Calculated properties

| Crystal | Space group | System | Functional | Remark | Result |
|---|---|---|---|---|---|
| amorphous In-Ga-O with In:Ga = 2:1 | - | O atom (bonded to 2 In and 1 Ga; 2.53 Å from the defect) at an O vacancy (charge 0; the missing O was bonded to 4 In; nearest metals In at 1.8 Å, In at 1.9 Å, In at 2.4 Å, In at 2.5 Å and Ga at 3.5 Å) | DFT (r2SCAN) | such values missed their lab check; a learned potential made the glass | quadrupole coupling C_Q of ¹⁷O 3.71 MHz; field-gradient asymmetry η 0.13 |
| AbC AbC-stacked SnSSe/HfSe2 heterobilayer with SnSSe on top, ordered Se-Sn-S from the bottom | - | stacking sequence read from the bottom up, capital letters denote anions, lattice-matched by strain | DFT-LDA | not checked against measurements | valence band maximum relative to the vacuum above -5.937 eV; conduction band minimum relative to the vacuum above -5.737 eV |
| N at the coincidence interface of Cu(001) with TiN(001) | - | one solute atom per 0.83 nm², matched at 13:9 surface cells, rotated by 33.7°, TiN strained by 1.5% and 1.5% | DFT (r2SCAN) | this method missed its lab check; an idealized interface, with no sites tried inside the TiN | Rice-Wang change in the work of separation per solute atom (negative if embrittling) (solute on the Cu fracture surface) -0.48 eV; change in the work of separation per area (solute on the Cu fracture surface) -0.09 J/m² |
| B/P co-doped amorphous silica (3 B and 2 P per 14 Si, Si28B6P4O75 supercell) | - | reaction B-O + H2S → B-SH + H-O of one molecule with one B-O bond, at the transition state for a representative 1.36 Å B–O bond, attacked B coordinated by 3 O, leaving O by 1 B and 1 Si at 137° to the bond | r2SCAN+rVV10 | the glass is a bond-switching model; the attacked bond doesn't fully break | imaginary wavenumber with the rest of the glass held still 1141 cm-1; distance from the attacked B to the leaving O 1.51 Å; distance from the attacked B to the molecule's S 2.25 Å; distance from the molecule's S to the transferred H 1.70 Å; distance from the leaving O to the transferred H 1.21 Å |
| sapphire (alumina) | - | pair made of Y incorporated on the Al sublattice and Y incorporated on the Al sublattice, charge -1, spin 1/2, about C1 symmetry, nucleus: O with 3 Al at 1.79 to 1.97 Å and 1 Y at 2.11 Å, 3.25 Å from the atom with the most spin | r2SCAN on HSE06 geometries | in a test radical the isotropic part was over 25% off the all-electron value | isotropic ¹⁷O hyperfine coupling a -70.2 MHz; axial ¹⁷O hyperfine coupling b (A∥ = a + 2b) -8.08 MHz |
| gas-phase dissociative electron attachment e⁻ + NbHEt4 → NbEt4⁻ (rearranged) + H | - | - | PBE0-D3(BJ)//ωB97X-D3(BJ) | not checked against measurements | thermochemical threshold energy at 0 K 1.53 eV |
| MgZnSe2 | P-4m2 | Y on Zn's site, an ordered alloy, with the pure elements as reservoirs | rev-vdW-DF2 with HSE06 band edges | not checked against measurements | formation energy with Fermi level in mid gap -1.85 eV; most stable charge with Fermi level in mid gap 1 e |
| SiH2Cl2/ZrN(100) adsorption system with a bare substrate | - | coverage 0.73 per nm², reacted: split into SiH2Cl (on Zr) and Cl (on Zr), 1 Si-Cl bond opened | rev-vdW-DF2 | the same calculation in r2SCAN+rVV10 missed its lab check; other products may be lower | reactive adsorption energy from the gas (negative if exothermic) -2.81 eV |